{"compound": "zinc-blende ZnSe", "space_group": "No. 216", "system": "pair made of a Li atom occupying a Zn lattice site and a Zn-site vacancy, charge -1, Cs symmetry", "method": "r²SCAN", "average distance between the defect Li and its 3 neighbouring Se atoms in a supercell of 64 lattice sites sampled at a single k-point [Å]": 2.463, "net spin magnetic moment [μB]": 0}